r²SCAN predicts that monoclinic Ag4In5 (C2/m) has a density of electronic states at ε_F of 0.34 per eV per atom. r²SCAN predicts that tetragonal Ba2Ga4SnGe3 (P-4m2) has a density of electronic states at ε_F of 0.32 per eV per atom. r²SCAN predicts that orthorhombic Sc4AuSbO (Cmcm) has a density of electronic states at ε_F of 0.35 per eV per atom. r²SCAN gives monoclinic Pt3GaSi2 (P2_1/m) a density of electronic states at ε_F of 0.22 per eV per atom.